Calculated properties

Tl2AgAlCl6 (space group P-3m1)
functional: r²SCAN+rVV10
6s orbital population per Tl atom (occupied states): 2.0
occupied Tl 6s band centre relative to the VBM: -3.55 eV
6p orbital population per Tl atom (occupied states): 0.7
4d orbital population per Ag atom (occupied states): 9.9
occupied Ag 4d band centre relative to the VBM: -1.71 eV
3p orbital population per Al atom (occupied states): 1.6

La$_{6}$Sb$_{3}$TeSe$_{2}$ (space group C2/m)
functional: r²SCAN+rVV10
5d orbital population per La atom (occupied states): 2.1
4f orbital population per La atom (occupied states): 0.2
occupied La 4f band center relative to the Fermi level: -2.07 eV
5s orbital population per Sb atom (occupied states): 1.5
occupied Sb 5s band center relative to the Fermi level: -9.23 eV
5p orbital population per Sb atom (occupied states): 3.7